First-principles data

When gaseous NiH(dmap) (dmap: 1-dimethylamino-2-propoxide) is calculated with PW6B95-D3(BJ)//ωB97X-D3(BJ) (remark: the singlet is spin-contaminated, so the true gap may be twice this), the singlet energy relative to the triplet is 27.3 kJ/mol. We ran PW6B95-D3(BJ)//ωB97X-D3(BJ) on gaseous Ir(SiCl3)Cl2 (remark: strong spin-orbit coupling is left out) and found that its singlet energy relative to the triplet is 15.9 kJ/mol. When gaseous Mo(OSi(NH2)3)(N(CH3)2)3 is calculated with PBE0-D3(BJ)//ωB97X-D3(BJ), the singlet energy relative to the triplet is 14.2 kJ/mol. We ran PW6B95-D3(BJ)//ωB97X-D3(BJ) on gaseous RhHBrCl3 (remark: the singlet is spin-contaminated, so the true gap may be twice this; a species has a lower, rearranged form) and found that its singlet energy relative to the triplet is 4.9 kJ/mol. When gaseous Re(CH3)Cl4 is calculated with PW6B95-D3(BJ)//ωB97X-D3(BJ) (remark: the singlet is spin-contaminated, so the true gap may be twice this; strong spin-orbit coupling is left out), the singlet energy relative to the triplet is 28.7 kJ/mol. When gaseous Pt(CH3CH(CH3)O)F5 is calculated with ωB97M-V//ωB97X-D3(BJ) (remark: the singlet is spin-contaminated, so the true gap may be twice this; a species has a lower, rearranged form; strong spin-orbit coupling is left out), the singlet energy relative to the triplet is 1.7 kJ/mol. When gaseous Mo(NH2NH)I3 is calculated with PBE0-D3(BJ)//ωB97X-D3(BJ) (remark: the singlet is spin-contaminated, so the true gap may be twice this), the singlet energy relative to the triplet is 32.3 kJ/mol. When gaseous Mo(NH2NH)Br3 is calculated with PBE0-D3(BJ)//ωB97X-D3(BJ) (remark: the singlet is spin-contaminated, so the true gap may be twice this), the singlet energy relative to the triplet is 33.2 kJ/mol.